First-principles data

Crystal; Space group; Functional; Reflectance at 58.4 nm by TDDFT [%]; Reflectance at 30.4 nm by TDDFT [%]; Depth of absorption at 58.4 nm by TDDFT [nm]; Depth of absorption at 30.4 nm by TDDFT [nm]
orthorhombic VCoB3; Cmcm; r²SCAN; 37.9; 0.75; 5.9; 22.1
orthorhombic Y2Ni3Si5; Ibam; r²SCAN; 6.1; 1.32; 25.0; 21.2